Calculated properties

- ordered Hf0.5Zr0.5O2 [Pc], nearest-neighbor La_{Zr}–Ti_{Hf} pair, ordered phase of the alloy, minimum-energy defect configuration at each q: hybrid DFT (HSE06) (remark: not checked against measurements) charge-state -2 relaxation volume, Fermi level pinned to the valence band edge 13.2 Å^3, relaxation volume ΔV_rel of the -2 charge state, Fermi energy at the conduction band edge 9.7 Å^3
- amorphous 1:1:2 indium-gallium-zinc oxide, O atom (neighbours Zn at 1.96 Å (which has 4 O), Zn at 1.98 Å (4 O), Zn at 2.01 Å (4 O), In at 2.20 Å (6 O); 2.57 Å from the defect) at an O vacancy (charge 0; the missing O was bonded to 1 Ga and 3 Zn; nearest metals Ga at 1.4 Å, Zn at 1.7 Å, Zn at 2.0 Å, Zn at 2.2 Å and In at 2.9 Å), broadening = 1 eV, energy calibrated to expt. ZnO peak: r2SCAN with a full core hole (remark: such values missed their lab check; a learned potential made the glass) O K-edge onset energy (σ = 0.25 Mb) 531.83 eV, O K-edge absorption centroid position in the 528–548 eV window 538.93 eV, location of the 1st of 4 maxima in the O K-edge absorption cross-section 533.7 eV, O K-edge photoabsorption peak location (no. 2 of 4) 538.5 eV, position of the 3rd of 4 oxygen K-edge X-ray absorption peaks 541.7 eV, E_peak (O K-edge XAS, peak 4 of 4) 543.5 eV
- gallium monoarsenide (GaAs), nearest-neighbor O_{As}–Se_{As} pair, charge +1, spin 1/2, about Cs symmetry, nucleus: Ga with 4 As at 2.44 to 2.46 Å, 4.09 Å from the atom with the most spin, mean of 2 alike: hybrid DFT (HSE06) (remark: this charge is never the stable one; the isotropic part lacks core polarization) Fermi contact term for ⁶⁹Ga 88.6 MHz, Ga-69 dipolar hyperfine constant A_dip (A∥ = A_iso + 2A_dip) 6.44 MHz
- polar orthorhombic (Pca21) HfO2 with Se on 3.12% of the anion sites, uniform P → −P switching, polar ↔ spacer layer conversion, unstressed Hf32O62Se2 cell: DFT-PBEsol (remark: the same calculation in r2SCAN+rVV10 missed its lab check; real films switch at far lower fields) theoretical intrinsic coercivity from the steepest slope of the polarization-reversal path, forward 15.8 MV/cm, backward intrinsic coercive field (maximum-slope estimate from the switching path) 12.3 MV/cm
- rutile TiO2(110), clean surface, reaction TiCl4 → TiCl3* + Cl* (dissociative adsorption), surface supercell of 1.15 nm²: r2SCAN+rVV10 (remark: sensitive to the slab's thickness) ZPE contribution to the adsorption energy of the precursor state before reaction 0.02 eV, difference in zero-point energy between the product and the separated reactants (product minus reactants) 0.01 eV
- the reaction Cu(P(CH3)3)(acac)* + H* → Cu(P(CH3)3)* + Hacac* on Al/Cu-terminated θ-CuAl2(101), Hacac: acetylacetone (enol), acac: acetylacetonate: RPBE//rev-vdW-DF2 (remark: only an estimate, as no saddle converged) Ea relative to separately adsorbed reactants 0.99 eV
- 4H-carborundum, nearest-neighbor Sc_{Si}–F_{i} pair, 4H polytype, charge -1, spin 1/2, on the quasi-cubic site of Si, about C1 symmetry, nucleus: Si with 4 C at 1.81 to 1.88 Å, 1.81 Å from the atom with the most spin: hybrid DFT (HSE06) (remark: this charge is never the stable one) local spin population from Voronoi analysis 0.008 electrons, net s-electron spin within the atom's projector augmented-wave sphere -0.003 electrons, p-projected spin magnetization within the atom's PAW sphere -0.003 electrons, d-orbital spin population in the atom's PAW sphere 0.012 electrons
- magnesium monoxide (MgO), Pt_{Mg}, net spin moment: 2 μB for charge 0, 1 μB for charge -1: HISS (remark: this method missed its lab check) acceptor ionization energy (−1/0) 5.55 eV, acceptor level (−1/0) below Ec 2.26 eV